freestanding HfO2 membrane with (101) faces and 8 cation layers, derived from the polar oIII polymorph (Pca2_1), polar axis c, 1×2 cell, with 1 × (F⁻ added on the positive face and O replaced by F on the negative face) per 73 Å² cell | one-shot HSE06 on r2SCAN+rVV10 orbitals and geometries (remark: not checked against measurements) | bulk energy difference ΔE, parent phase minus monoclinic (P21/c) phase: 71.9 meV per cation | change in ionization potential relative to the bare film (from the bulk VBM, averaged over both surfaces): 0.39 eV
freestanding ZrO2 membrane with (101) faces and 8 cation layers, derived from the polar oIII polymorph (Pca2_1), polar axis c, with 1 × (3 O replaced by 2 N) on each face per 37 Å² cell, faces named by its polarization as cut | r2SCAN on r2SCAN+rVV10 geometries (remark: not checked against measurements) | bulk energy difference ΔE, parent phase minus monoclinic (P21/c) phase: 50.0 meV per cation
freestanding Hf0.5Zr0.5O2 membrane with (101) faces and 8 cation layers, derived from the polar oIII polymorph (Pca2_1), polar axis c, Hf and Zr in alternate planes, with 1 × (O replaced by 2 F) on each face per 37 Å² cell | r2SCAN+rVV10 (remark: not checked against measurements) | bulk energy difference ΔE, parent phase minus monoclinic (P21/c) phase: 38.7 meV per cation